{"compound": "reaction of H2O2 with Ge(OH)3–OGe(OH)3 (model compound for GeO2) in water that cleaves the Ge–O linkage but not the reagent's O–O bond", "system": "explicit solvation by 3 further H2O, 1 mol dm⁻³ etchant, by an associative mechanism", "method": "ωB97M-V/SMD//B3LYP-D4", "remark": "this method missed its lab check; in ωB97M-V/SMD it lies below a neighboring minimum, so is no barrier from that side", "ΔG at 25 °C from the separated reactants to the first transition state (Ge–O bond formation with hydrogen transfer) [kJ mol⁻¹]": 41.7, "G(TS2) − G(separated reactants) for H transfer at 25 °C [kJ mol⁻¹]": 45.7}
{"compound": "oxidation reaction of Ge(SiH3)(OH)2-SiH3 (cluster representation of SiGe) at its Ge–Si bond with the aqueous H2O2/F⁻ system", "system": "nonconcerted oxidation, 3 additional explicit H₂O, 1 M preformed etchant complex", "method": "r2SCAN-D4/SMD//B3LYP-D4", "remark": "this method missed its lab check; no saddle was found, so a constrained structure stands in for it", "Gibbs free energy of the first transition state (Si-F bond formation) relative to the separated reactants at 25 °C [kJ mol⁻¹]": 40.0}
{"compound": "Ge–H cleavage reaction of GeF3-H with HF2⁻ in water", "system": "explicit solvation by 3 further H2O, 1 mol dm⁻³ etchant, by an associative mechanism", "method": "ωB97M-V/C-PCM//B3LYP-D4", "remark": "this method missed its lab check; no saddle was found, so a constrained structure stands in for it; in ωB97M-V/SMD it lies below a neighboring minimum, so is no barrier from that side", "Gibbs free energy of the first transition state (Ge-F bond formation) relative to the separated reactants at 25 °C [kJ mol⁻¹]": 35.0}
{"compound": "hydrolysis of SiF3–OSiH3 (a cluster mimicking SiO2) at the Si–O bond promoted by NH3(aq)", "system": "explicit solvation by 3 further H2O, 1 mol dm⁻³ etchant, by an associative mechanism", "method": "ωB97M-V/C-PCM//B3LYP-D4", "remark": "this method missed its lab check; no saddle was found, so a constrained structure stands in for it; in ωB97M-V/SMD it lies below a neighboring minimum, so is no barrier from that side", "Gibbs free energy of the first transition state (Si-O bond formation) relative to the separated reactants at 25 °C [kJ mol⁻¹]": 33.4}
{"compound": "the aqueous cleavage of the Ge-O bond of GeCl3-OGeH3 (a cluster model of GeO2) by HF2⁻", "system": "3 further explicit waters, etchant at 1 mol/L, associative path", "method": "PBE0-D3(BJ)/SMD//B3LYP-D4", "remark": "this method missed its lab check; no saddle was found, so a constrained structure stands in for it", "Gibbs free energy of the first transition state (Ge-F bond formation) relative to the separated reactants at 25 °C [kJ mol⁻¹]": 43.5}
{"compound": "NH3-promoted Si–N hydrolysis of the silicon nitride model cluster Si(NH2)3-NHSiH3 in water", "system": "explicit solvation by 3 further H2O, 1 mol dm⁻³ etchant, by an associative mechanism", "method": "ωB97M-V/SMD//B3LYP-D4", "remark": "this method missed its lab check; in ωB97M-V/SMD it lies below a neighboring minimum, so is no barrier from that side", "ΔG at 25 °C from the separated reactants to the first transition state (Si–O bond formation with hydrogen transfer) [kJ mol⁻¹]": 69.3}
{"compound": "aqueous cleavage of the Si-O bond of Si(CH2SiH3)(OH)2-OSiH3 (a cluster model of a low-k film or a silane's monolayer) by water", "system": "in neat water with 3 additional explicit waters, associative route", "method": "ωB97M-V/C-PCM//B3LYP-D4", "remark": "this method missed its lab check; in ωB97M-V/SMD it lies below a neighboring minimum, so is no barrier from that side", "ΔG‡(TS1) relative to separated reactants (Si–O formation + 2 H transfers, 25 °C) [kJ mol⁻¹]": 106.1, "G_rel of transition state 2 (H transfer and Si–O bond rupture, 25 °C, zero at the isolated reactants) [kJ mol⁻¹]": 103.6}
{"compound": "cleavage of the Ga–P bond by HCl in water for the Ga(OH)2(H2O)-PH2 cluster model of GaP", "system": "route starting with metal binding of the new group, in 1 M pre-associated etchant with 3 extra explicit solvent waters", "method": "LC-ωPBE-D3(BJ)/SMD//B3LYP-D4", "remark": "this method missed its lab check; the vibrations don't confirm a saddle; includes the metal's uptake of water; the metal may hold too few waters", "Gibbs free energy of the first transition state (Ga-Cl bond formation) relative to the separated reactants at 25 °C [kJ mol⁻¹]": -9.0}
{"compound": "the aqueous cleavage of the Si-N bond of SiF3-N(SiH3)2 (a cluster model of silicon nitride) by water (helped by ethylenediamine)", "system": "3 further explicit waters, etchant at 1 mol/L, associative path", "method": "LC-ωPBE-D3(BJ)/SMD//B3LYP-D4", "remark": "this method missed its lab check; no saddle was found, so a constrained structure stands in for it", "Gibbs free energy of the first transition state (Si-O bond formation) relative to the separated reactants at 25 °C [kJ mol⁻¹]": 30.4}
{"compound": "the aqueous oxidation of the Si-Si bond of Si(OH)3-SiH3 (a cluster model of silicon) by H2O2", "system": "2 further explicit waters, etchant at 1 mol/L, multistep oxidation", "method": "r2SCAN-D4/SMD//B3LYP-D4", "remark": "this method missed its lab check; in ωB97M-V/SMD it lies below a neighboring minimum, so is no barrier from that side", "ΔG‡(TS1) relative to separated reactants (Si–O formation + 2 H transfers, 25 °C) [kJ mol⁻¹]": 59.1, "G(TS2) − G(separated reactants) for H transfer at 25 °C [kJ mol⁻¹]": 60.5}
{"compound": "SiHF-Si + OH⁻ reaction in water (Si–Si cleavage, (100)-like edge of the H-capped Si10 cage)", "system": "explicit solvation by 3 further H2O, 1 mol dm⁻³ etchant, by an associative mechanism", "method": "ωB97M-V/SMD//B3LYP-D4", "remark": "this method missed its lab check; in ωB97M-V/SMD it lies below a neighboring minimum, so is no barrier from that side", "ΔG‡(TS1) relative to separated reactants (Si–O formation + 2 H transfers, 25 °C) [kJ mol⁻¹]": 35.6}
{"compound": "the aqueous cleavage of the Si-O bond of Si(OH)2F-OSiH3 (a cluster model of SiO2) by acid hydrolysis with H3O⁺", "system": "1 further explicit water, etchant at 1 mol/L, associative path", "method": "ωB97M-V/C-PCM//B3LYP-D4", "remark": "this method missed its lab check; in ωB97M-V/SMD it lies below a neighboring minimum, so is no barrier from that side; with so few waters the separated reactants lie too high, so the etchant seems too reactive", "ΔG at 25 °C from the separated reactants to the first transition state (Si–O bond formation with hydrogen transfer) [kJ mol⁻¹]": 68.2}